abstraction HfCl4(g) + SiH3(g) → HfCl3(g) + SiH3Cl(g) / ωB97M-V//ωB97X-D3(BJ) (remark: this method missed its lab check on transition metals' reaction enthalpies; strong spin-orbit coupling is left out) / ΔH_rxn at 298 K 36.0 kJ mol⁻¹ / molar Gibbs energy change on reaction at 100 °C and a pressure of 1 bar 31.2 kJ mol⁻¹ / molar Gibbs energy change on reaction at 200 °C and a pressure of 1 bar 30.2 kJ mol⁻¹ / molar Gibbs energy change on reaction at 300 °C and a pressure of 1 bar 29.3 kJ mol⁻¹ / molar Gibbs energy change on reaction at 400 °C and a pressure of 1 bar 28.4 kJ mol⁻¹
the gas-phase reaction Al(CH3CH(CH2)CH3)2(hfac) → Al(CF2C(O)CHC(CF3)O)(CH3CH(CH2)CH3) + CH3CH(CH2F)CH3, hfac: hexafluoroacetylacetonate / PBE0-D3(BJ) (remark: not checked against measurements) / enthalpy of reaction at 298 K 108.9 kJ mol⁻¹ / Δ_rS(298 K, 1 bar) 199 J/(mol K)
bimolecular gas-phase insertion step SiH2 + SiH(CH3)3 → CH3Si(CH3)2SiH3 / ωB97M-V//ωB97X-D3(BJ) / ΔH_rxn at 298 K -215.0 kJ mol⁻¹ / molar Gibbs energy change on reaction at 100 °C and a pressure of 1 bar -159.4 kJ mol⁻¹ / molar Gibbs energy change on reaction at 200 °C and a pressure of 1 bar -144.2 kJ mol⁻¹ / molar Gibbs energy change on reaction at 300 °C and a pressure of 1 bar -129.2 kJ mol⁻¹ / molar Gibbs energy change on reaction at 400 °C and a pressure of 1 bar -114.3 kJ mol⁻¹
bimolecular gas-phase exchange TiCl4 + Al(C2H5)3 → Ti(C2H5)Cl3 + Al(C2H5)2Cl / CCSD(T)//ωB97X-D3(BJ) (remark: not checked against measurements) / ΔH_rxn at 298 K -35.1 kJ mol⁻¹